Calculated properties

formula & symmetry & functional & result \\
\hline
Ir3Pd3Ge2Si & Amm2, no. 38 & r²SCAN & calculated electronic band gap 0.00 eV \\
La2Se2Po & C2/m, no. 12 & r²SCAN & volume per atom 33.9 Å³/atom \\
KGeAs & R3m & r²SCAN & effective mass of electrons 0.10 m_e \\
Zr2Pt2S2Te5Se & Cm, no. 8 & rVV10 & volume per atom 26.1 Å³/atom \\